Calculated properties

Q: What does LDA+U give for K3Ni2F7 in I4/mmm (remark: not the ground state)?
A: The largest spin moment on one atom is 1.802 μB.

Task: estimate the r2SCAN+D3(BJ)-ATM result for tantalum-site lanthanum in rhombohedral double perovskite Ba2BiTaO6 (1 in 4).
Answer: largest spin moment on one atom 0.203 μB

Task: estimate the BEEF-vdW result for Li12Nb4PO13 in P1 (remark: doubtful).
Answer: largest spin moment on one atom 0.000 μB

Task: estimate the LMBJ result for CsRbCdNiF6 in F-43m (remark: not the ground state).
Answer: largest spin moment on one atom 1.882 μB

Task: estimate the HSE06 result for a neutral potassium-site vacancy in potassium gadolinium telluride (KGdTe2) in No. 166 (28-atom cell).
Answer: largest spin moment on one atom 6.887 μB

Q: What does HSE06 give for the (100) surface of CaMnOS in No. 36 (3.7 Å film) (remark: not the ground state)?
A: The largest spin moment on one atom is 4.069 μB.

Task: estimate the PBEsol result for MnBiS2Br in No. 12 (remark: not the ground state).
Answer: largest spin moment on one atom 4.341 μB

Q: What does PBE0 give for vanadium gallium oxide (V3GaO8) in No. 8?
A: The largest spin moment on one atom is 0.999 μB.